Calculations on the (10-10) ZnTi3N2 surface (P63/mmc) with RPBE yield a hydrogen adsorption energy calculated with the RPBE functional of -0.83 eV, a nitrogen adsorption energy calculated with the RPBE functional of -1.62 eV and a ΔE_H* − ΔE_N* (RPBE) of 0.78 eV.

Calculations on the (100) PdGeSb surface (P21/c) with RPBE yield a hydrogen adsorption energy calculated with the RPBE functional of 0.25 eV.

Calculations on manganese niobate (Pbcn) with r2SCAN+U yield a B_0 of 147 GPa.

With r2SCAN+rVV10, we obtain for the (221) La3ScO surface (Pm-3m) a γ_surf of 1.22 J m⁻².

Calculations on Ta3S2 (I4/mmm) with r2SCAN+rVV10 yield a net magnetic moment μ of 0.00 Bohr magnetons per atom.

Calculations on HfZr3O (Pm-3m) with DFT-r2SCAN yield a B_0 of 135 GPa.

Calculations on VMo3 (Fm-3m) with DFT-PBEsol yield a D_calc of 9.57 g/cm^3, an energy relative to the most stable decomposition products of 3 meV per atom and a total density of states (TDOS) at E_F of 0.53 per eV per atom.

Calculations on SrSbO3 (P21/c) with DFT-r2SCAN yield an E_form of -2.20 eV per atom.

Calculations on VTe4 (P4/mcc) (compare: elements) with DFT (LDA) yield a theoretical Kohn–Sham gap in the local-density approximation (LDA) of 0.00 eV.

Calculations on LuTaRu2 (Fm-3m) with DFT-r2SCAN yield an average volume per atom of 16.7 Å^3/atom.

Calculations on a dilute Na solute in Cu3Al (Pmmn) with DFT-r2SCAN yield an E_sol(Na) of 1.52 eV, a Na solution enthalpy at saturation of 1.52 eV, a Na-induced volume change per dopant atom of 5.3 Å^3 and a Na–vacancy binding energy of 0.34 eV.

With DFT-r2SCAN, we obtain for scheelite-type lutetium orthovanadate (I41/a) a net magnetic moment μ of 0.00 Bohr magnetons per atom.

With DFT-r2SCAN, we obtain for interstitial Al in VS (P63/mmc) an Al binding energy (one added atom) of -5.81 eV, an insertion voltage V_ins (one Al atom added) of -1.94 V, a relaxation volume of one Al interstitial of 21.0 Å^3 and a change in total magnetization of the cell upon insertion of one Al atom of 1 μB.

With DFT-PBEsol, we obtain for the (10-14) Nb7Ni6 μ phase surface (without spin polarization) a γ_surf of 2.76 J m⁻².

With DFT-HSE06, we obtain for Ga2GeS (I-42d) a minimum vertical separation between the two highest valence bands near the VBM (HSE06) of 0.01 eV and an assured hole density-of-states effective mass (HSE06) of 1.52 m_0.

Calculations on Lu24Cu7VO48 (P1) with r2SCAN+U yield a B_0 of 161 GPa.

Calculations on ScGa(BO3)2 (R-3) with DFT-HSE06 yield a theoretical smallest direct gap of 6.68 eV, a D_calc of 4.16 g/cm^3 and an energy relative to the most stable decomposition products of 3 meV per atom.

Calculations on skutterudite BaRu4Sb12 with r2SCAN, with faces that a learned potential relaxed and DFT didn't yield a formation energy of a 5 nm nanoparticle from MLIP-relaxed slabs (no DFT relaxation) of -0.163 eV per atom.

Calculations on Cd2Zn2TeSe3 (C2) with DFT-r2SCAN yield a D_calc of 5.53 g/cm^3, an energy relative to the most stable decomposition products of 27 meV per atom and a crystal binding energy relative to isolated atoms of 2.60 eV per atom.

With r2SCAN+rVV10, we obtain for BeCdSn2P4 (I-4) an E_form of -0.21 eV per atom.

Calculations on the (321) Sr2Au3Zn5 surface (Ibam) with DFT-r2SCAN yield an electron work function of 3.53 eV.

Calculations on inverse spinel zinc orthostannate (Imma) with DD-r2SCANH with spin-orbit coupling yield a theoretical energy band gap of 3.87 eV.

Calculations on S on N's site in YSc5N6 (C2/m) with a hydrogen-like model (on r2SCAN's band mass) (remark: a hydrogen-like estimate) yield a HSE06 donor ionization energy of 0.00 eV and a min(E_T − E_V, E_C − E_T) for the deepest defect level in HSE06 of 0.00 eV.

Calculations on TiNiCu (P4/nmm) with DFT-r2SCAN yield a net magnetic moment μ of 0.00 Bohr magnetons per atom.